Simulation summary

compound, space group, system, theory, remark, result
InP, -, "N–O complex (N_P–O_P), -1 charge state, slightly distorted from Cs to C1 symmetry", HSE06 at r²SCAN's lattice, -, "mean bond length d_O–In from the defect O to its 3 nearest In atoms (64-atom host supercell, 1×1×1 k-mesh) 2.176 angstrom; mean bond length d_N–In from the defect N to its 3 nearest In atoms (64-atom host supercell, 1×1×1 k-mesh) 2.207 angstrom"
sapphire (Al2O3), -, "La–Si complex (La_Al–Si_Al), 0 charge state, S = 1/2, symmetry close to C1", PBEsol on HSE06 geometries, this charge is never the stable one, total spin population on the Al atoms 0.04 electrons; total spin population on the La atoms 0.05 electrons; total spin population on the O atoms 0.45 electrons; total spin population on the Si atoms 0.46 electrons
rutile SnO2, -, "Zn on the Sn site, charge +1, spin 3/2, about Cs symmetry, nucleus: Zn with 3 O at 1.94 to 1.95 Å, part of the defect, 2.36 Å from the atom with the most spin", DD-PBE0 on HSE06 geometries, "a lower, rearranged state exists; the isotropic part lacks core polarization", ⁶⁷Zn isotropic hyperfine interaction A_iso -5.20 MHz; axial hyperfine parameter b(⁶⁷Zn) (where A∥ = a + 2b) 0.27 MHz
β-Ga2O3, -, "Zn–H complex (Zn_Ga–H_i), charge +1, spin 1/2, on the Ga site with 4 O at a mean 1.84 Å, about C1 symmetry, nucleus: O with 3 Ga at 1.86 to 2.01 Å, 2.43 Å from the atom with the most spin", DFT-HSE06, -, ¹⁷O hyperfine coupling (Axx + Ayy + Azz)/3 -46.9 MHz; ¹⁷O dipolar hyperfine coupling T (A∥ = a_iso + 2T) -34.4 MHz; e²qQ/h for ¹⁷O 1.91 MHz; electric field gradient asymmetry parameter 0.14; ∫(ρ↑ − ρ↓) dV over the atom's Voronoi cell 0.202 electrons; s contribution to the site's PAW-sphere spin magnetisation 0.007 electrons
C_Si at the coincidence-site interface between C54 TiSi2(001) and bcc-Ta(110), -, "interface of 6:15 surface cells with one solute atom in each 1.18 nm², lattices rotated 10.7° relative to each other, Ta strain components 1.6% and 0.2%, shortest cell edge a and longest c", DFT-r2SCAN, "this method missed its lab check; an idealized interface, with no sites tried inside the Ta; a lower, rearranged form isn't counted; the conductor would break within itself first", "Δ(2γ_int) per solute atom in the Rice-Wang model, solute on the Ta fracture surface (negative = embrittling) -1.43 eV; change in the Griffith work of interfacial separation due to the solute (solute on the Ta fracture surface) -0.19 J m-2"
H2 adsorbed on Mo(110) precovered with 6.2 I per nm², -, 1.12 nm² cell, rev-vdW-DF2, this method missed its lab check on clean surfaces, "surface binding energy of the adsorbate, Eb (negative if bound) -0.18 eV"
Si2N2O, Cmc21, "vanadium (V, which isn't a vacancy) on Si's site, net spin 2 μB at charge -1 and 3 μB at charge -2", DFT-r2SCAN, one charge would lose its carrier to a band, offset ΔQ of the potential energy curve minima for charge states -1 and -2 2.18 amu^½ Å; maximum atomic displacement between charge states -1 and -2 0.32 angstrom
amorphous indium gallium oxide with an atomic In:Ga ratio of 3:1, -, "O atom (bonded to 2 In and 1 Ga; 2.36 Å from the defect) at an O vacancy (charge +2; the missing O was bonded to 3 In and 1 Ga; nearest metals In at 2.1 Å, Ga at 2.4 Å, In at 2.5 Å, In at 2.7 Å and Ga at 3.3 Å)", DFT-r2SCAN, "not checked against measurements; a learned potential made the glass; without the cell's charged background, about 0.2 eV higher per unit of positive charge; with the core hole its sign may differ", "initial-state chemical shift of the O 1s binding energy from its mean in the defect-free film 0.25 eV; O 1s binding energy shift in the initial-state approximation, relative to the same atom without the defect 0.20 eV"